DFT results

1. LiMnBi in P4/nmm, #129: DFT (r2SCAN) magnetisation μ0M in r2SCAN 0.00 T
2. BaMgMnBi₂ in P4/nmm, #129: DFT (r2SCAN) magnetisation μ0M in r2SCAN 0.00 T
3. FeMoF₆ in P4/m, #83: DFT (r2SCAN) magnetisation μ0M in r2SCAN 0.00 T
4. Fe₃Rh₇ in Cmmm, #65: DFT (r2SCAN) magnetisation μ0M in r2SCAN 0.33 T